First-principles data

With DFT-HSE06, we obtain for LaTa3O9 (P21/m) a calculated least direct gap of 4.80 eV and a calculated band gap with spin-orbit coupling of 4.66 eV. Experiment gives LaTa3O9 (perovskite) a band gap of 3.87 eV.

Calculations on ZnSi3C2N2 (Pmn21) with r²SCANh yield a calculated least direct gap of 3.06 eV, a density of 4.11 g/cm³ and an energy above competing phases of 161 meV/atom.

Calculations on Si2AsH4 (R-3, no. 148) with r²SCANh yield a calculated least direct gap of 4.93 eV, a density of 0.94 g/cm³ and an energy above competing phases of 26 meV/atom.

With DFT-HSE06, we obtain for Sr3Sc4O9 (R3, no. 146) a calculated least direct gap of 5.17 eV, a calculated band gap with spin-orbit coupling of 5.13 eV, a density of 4.46 g/cm³ and an energy above competing phases of 37 meV/atom.

Calculations on Ca4Nb2O9 (P2_1/c, no. 14) with DFT-HSE06 yield a calculated least direct gap of 4.99 eV and a calculated band gap with spin-orbit coupling of 4.95 eV.

With DFT-r2SCAN, we obtain for LaAl4C3N (P-1, no. 2) a calculated least direct gap of 0.94 eV.

Calculations on GdSn2V8SbO28 (P-1, no. 2) with DFT-HSE06 yield a calculated least direct gap of 3.95 eV.

Calculations on ScInO3 (R3c, no. 161) with DFT-HSE06 yield a calculated least direct gap of 4.44 eV.

Calculations on SnSe2 (Pnma, no. 62) with DFT-HSE06 yield a calculated least direct gap of 0.81 eV and a calculated band gap with spin-orbit coupling of 0.67 eV. When SnSe2 (CdI2 type (C6), P-3m1) is measured, the smallest direct gap is 1.62 eV (direct transition, optical absorption). When SnSe2 (P-3m1) is measured, the band gap is 1.0 eV (n-type).

With DFT-HSE06, we obtain for RaGeSi5N8 (Cm, no. 8) a calculated least direct gap of 4.92 eV, a calculated band gap with spin-orbit coupling of 4.68 eV, a density of 4.93 g/cm³ and an energy above competing phases of 19 meV/atom.

Calculations on Nd2PdO4 (Cmce) with DFT-HSE06 (remark: 4f levels left out) yield a calculated least direct gap of 1.62 eV and a calculated band gap with spin-orbit coupling of 1.52 eV.

With DFT-HSE06, we obtain for Ag6Al5Si6BO24 (P1, no. 1) a calculated least direct gap of 4.02 eV, a calculated band gap with spin-orbit coupling of 3.95 eV, a density of 4.15 g/cm³ and an energy above competing phases of 17 meV/atom.